DFT results

DFT (r2SCAN) predicts that pyrochlore Sc2Si2O7 (space group Fd-3m) (-3% biaxial strain in the (111) plane, other dimensions held) has a static dielectric constant of 17.4.
r²SCAN+D3(BJ) predicts that Y2SeH4 (space group R-3m, no. 166) (at the lattice parameters of Y2SH4) has a static dielectric constant of 14.9.